{"compound": "bare cobalt(0001)", "system": "reaction Ru(acac)3 → Ru(acac)2* + acac* (Ru(acac)3 = tris(acetylacetonato)ruthenium), 1.47 nm² cell", "method": "optB88-vdW//r2SCAN+rVV10", "remark": "r2SCAN+rVV10 missed its lab check on barriers; crowded by its periodic images; from a constrained structure, not a true saddle; the adsorbed molecule has a nearly broken bond", "energy barrier with respect to the adsorbed state [eV]": 0.45}
{"compound": "amorphous SiO2 surface bearing 4.1 OH groups per nm²", "system": "reaction C8H11O2Si* + H2O → C8H12O3Si + H* at a full inhibitor layer of trimethoxy(phenyl)silane (bound by SiPh(OMe)3 + H* → SiC8H11O2* + CH4O; 2.1 per nm²), 1.45 nm² cell", "method": "r2SCAN+rVV10", "remark": "this method missed its lab check on layers' densities and losses; one patch of a glass that a learned potential made; the slab has a lower form", "E(adsorbed products) − E(separated reactants) [eV]": -0.19, "reaction energy to the fully separated products, referenced to the separated reactants [eV]": 0.79, "by-product desorption energy [eV]": 0.99}
{"compound": "bare tungsten(110)", "system": "reaction Ta(NtBu)(NMe2)3 → C10H26N4Ta* + H* (by C-H scission; Ta(NtBu)(NMe2)3 = (tert-butylimido)tris(dimethylamido)tantalum) at a full inhibitor layer of aniline (bound by aniline → C6H6N* + ½ H2; 2.7 per nm²), 1.48 nm² cell, gas at 10 Pa", "method": "transition-state theory on rev-vdW-DF2//r2SCAN+rVV10", "remark": "not checked against measurements; a product has no bond to the surface, and might desorb; an unconfirmed saddle; the inhibitors move aside, over an unknown barrier; with estimated vibrations", "log10 of the backward rate constant (s⁻¹) at 250 °C": 8.7}
{"compound": "amorphous Al2O3 surface bearing 7.2 OH groups per nm²", "system": "reaction [C6H5N]H* + InMe3 → [C6H5N]InMe2* + CH4 (InMe3 = trimethylindium) at a full inhibitor layer of aniline (bound by aniline + OH* → C6H6N* + H2O; 4.5 per nm²), less one molecule per cell,, 1.11 nm² cell, gas at 10 Pa", "method": "transition-state theory on ωB97M-V//r2SCAN+rVV10", "remark": "not checked against measurements; one patch of a glass that a learned potential made; the slab has a lower form; with estimated vibrations", "Arrhenius activation energy referenced to the adsorbed state at 250 °C [eV]": 1.65, "log10 k_fwd (k_fwd in s⁻¹, adsorbed reactant) at 250 °C": -1.2, "log10 of the backward rate constant (s⁻¹) at 250 °C": -1.5, "log10 of the reaction probability at 250 °C": -10.2}
{"compound": "bare TiN(100)", "system": "TiI4 adsorbed on a full inhibitor layer of butanethiol (bound by BuSH → C4H9S* + ½ H2; 5.6 per nm²), less one molecule per cell,, 1.78 nm² cell", "method": "r2SCAN+rVV10", "remark": "not checked against measurements; the reference layer relaxed to a lower form", "adsorption energy for molecular (undissociated) adsorption, negative if favourable [eV]": -0.60}
{"compound": "amorphous HfO2 surface bearing 6.7 OH groups per nm²", "system": "H2O adsorbed on a full inhibitor layer of acetic acid (bound by AcOH + OH* → C2H3O2* + H2O; 6.7 per nm²), 1.19 nm² cell, gas at 10 Pa", "method": "transition-state theory on r2SCAN+rVV10", "remark": "this method missed its lab check on layers' densities and losses; one patch of a glass that a learned potential made", "common logarithm of the fraction of sites occupied by the intact molecule at equilibrium at 250 °C, disregarding reactions": -6.1}
{"compound": "bare copper(111)", "system": "H2O adsorbed on a full inhibitor layer of benzenethiol (bound by PhSH → C6H5S* + ½ H2; 5.4 per nm²), 1.48 nm² cell, gas at 10 Pa", "method": "transition-state theory on optB88-vdW//r2SCAN+rVV10", "remark": "r2SCAN+rVV10 missed its lab check on layers' densities and losses; includes a rearrangement of the surface", "common logarithm of the fraction of sites occupied by the intact molecule at equilibrium at 250 °C, disregarding reactions": -13.7}
{"compound": "Ge(100)-(2×1):H with one H per dimer atom", "system": "MoF6 adsorbed, 1.28 nm² cell", "method": "transition-state theory on HSE06-D3(BJ)//r2SCAN+rVV10", "remark": "not checked against measurements; an electron probably moves on adsorption; its electronic state is in doubt", "Arrhenius desorption activation energy of the intact molecule at 250 °C [eV]": 0.59, "log10 of the molecular desorption rate constant in s⁻¹ at 150 °C": 7.7, "log10 of the molecular desorption rate constant in s⁻¹ at 250 °C": 9.0, "log10 of the molecular desorption rate constant in s⁻¹ at 350 °C": 9.9, "log10 of the molecular desorption rate constant in s⁻¹ at 450 °C": 10.5}
{"compound": "bare Ru(0001)", "system": "reaction Ru(tmm)(CO)3 → Ru(tmm)(CO)2* + CO* (Ru(tmm)(CO)3 = tricarbonyl(trimethylenemethane)ruthenium) at a full inhibitor layer of butyltrihydroxysilane (bound by Si(nBu)(OH)3 → SiC4H11O3* + ½ H2; 5.1 per nm²), 1.57 nm² cell", "method": "optB88-vdW//r2SCAN+rVV10", "remark": "not checked against measurements; a structure isn't fully relaxed; from a constrained structure, not a true saddle; the inhibitors move aside, over an unknown barrier", "TS energy relative to separated reactants [eV]": 5.37, "energy barrier with respect to the adsorbed state [eV]": 5.91, "transition-state energy difference between the inhibited and uninhibited surfaces (inhibited − uninhibited, each at its best site) [eV]": 8.52}
{"compound": "Si(100)-(2×1) surface with one OH and one H per dimer and all OH groups aligned on one side of the row", "system": "HfCl4 adsorbed on a full inhibitor layer of (dimethylamino)trimethylsilane (bound by SiMe3(NMe2) + H* → SiC3H9* + C2H7N; 3.4 per nm²), 1.18 nm² cell", "method": "HSE06-D3(BJ)//r2SCAN+rVV10", "remark": "not checked against measurements", "adsorption energy for molecular (undissociated) adsorption, negative if favourable [eV]": -0.42}
{"compound": "native oxide of Co metal (wurtzite CoO(0001) model, 5.7 bridging OH groups per nm²)", "system": "reaction O-[C4H12NSi]* + Hf(NMe2)4 → O-Hf(NMe2)3* + [C4H12NSi]NMe2 (Hf(NMe2)4 = tetrakis(dimethylamido)hafnium) at a full inhibitor layer of bis(dimethylamino)dimethylsilane (bound by SiMe2(NMe2)2 + H* → SiC4H12N* + C2H7N; 2.8 per nm²), 1.40 nm² cell, gas at 10 Pa", "method": "transition-state theory on rev-vdW-DF2//r2SCAN+rVV10", "remark": "not checked against measurements; from a constrained structure, not a true saddle; other bonds change too; this method nearly closes the oxide's gap; with estimated vibrations", "log10 k_fwd (k_fwd in s⁻¹, adsorbed reactant) at 250 °C": -34.9, "log10 of the reaction probability at 250 °C": -49.6}
{"compound": "clean (100) surface of TiC", "system": "reaction Hf(NMe2)4 → C8H23HfN4* + H* (by C-H scission; Hf(NMe2)4 = tetrakis(dimethylamido)hafnium), 1.21 nm² cell", "method": "r2SCAN+rVV10", "remark": "not checked against measurements", "E(adsorbed products) − E(separated reactants) [eV]": -1.94}